We ran SevenNet-0 (machine-learned potential) on AuMgSr in Pnma, no. 62 and found that its cell volume per atom is 27 A^3/atom.